First-principles data

Within r2SCAN-D4//ωB97X-D3(BJ), the EI fragmentation CH<sub>2</sub>(SiH<sub>3</sub>)<sub>2</sub> + e⁻ → [SiH<sub>3</sub>]⁺ + CH<sub>2</sub>SiH<sub>3</sub> + 2e⁻ (gas phase) (parent molecule: 1,3-disilapropane) (remark: not checked against measurements) is found to have a thermochemical threshold energy at 0 K of 11.75 eV.

Within r2SCAN-D4//ωB97X-D3(BJ), SbCl(SH)⁻ formation by electron attachment to gas-phase SbCl<sub>2</sub>(SH) with loss of a neutral chlorine atom (remark: not checked against measurements) is found to have a thermochemical threshold energy at 0 K of 1.57 eV.

Within PBE0-D3(BJ)//ωB97X-D3(BJ), the gas-phase dissociative ionization e⁻ + AlH2(OMe) → AlH(OMe)⁺ + H + 2 e⁻ (remark: not checked against measurements) is found to have a thermochemical threshold energy at 0 K of 10.32 eV.

Within B2GP-PLYP-D3(BJ)//ωB97X-D3(BJ), the Au(N<sub>2</sub>) + Cl⁺ + 2e⁻ channel in the electron ionization of gas-phase AuCl(N<sub>2</sub>) (remark: not checked against measurements; a ligand is only loosely held, with no true bond) is found to have a thermochemical threshold energy at 0 K of 16.97 eV.